Calculated properties

When Cd replacing Al (Cd_Al) in Al1 As2 Ti6 [#189] (16.7% Cd substitution) is calculated with r2SCAN meta-GGA, the density of states within about 0.4 eV of the Fermi level is 0.591 states/eV per atom.
We ran r²SCAN+D3(BJ) on Hf1 Se1 Te5 Ti2 [#9] and found that its density of states within about 0.4 eV of the Fermi level is 0.420 states/eV per atom and its energy of mixing from HfTi2Se6 and HfTi2Te6 in the P-31c structure is 4.616 meV/atom.
When Ge2 W1 Zr2 [#127] is calculated with r²SCAN+SOC, the density of states within about 0.4 eV of the Fermi level is 0.307 states/eV per atom.
When Al substituting for Co (site 2 of 4) in Co3Cu [P-6m2] (4.17% Al) is calculated with HSE06 hybrid DFT (remark: doubtful: the cell isn't fully relaxed), the density of states within about 0.4 eV of the Fermi level is 0.302 states/eV per atom, the spin polarisation near the Fermi level is -24.56 %, the net spin moment of the cell is 45.81 μB and the largest spin moment on one atom is 2.198 μB.
We ran WC on Mg2Ag2BiSb [Imma] and found that its density of states within about 0.4 eV of the Fermi level is 0.202 states/eV per atom.
We ran DFT (PBEsol) on a neutral S vacancy in Sc4As3S [Cmmm] (32-atom cell) and found that its density of states within about 0.4 eV of the Fermi level is 0.297 states/eV per atom.
We ran DFT (PBEsol) on Mg substituting for Pt in L11 PtCu [R-3m] (1 in 16) and found that its density of states within about 0.4 eV of the Fermi level is 0.513 states/eV per atom.
When Ba2CaIn2Sb4 [C2/m] is calculated with MS1 (remark: doubtful), the density of states within about 0.4 eV of the Fermi level is 0.240 states/eV per atom.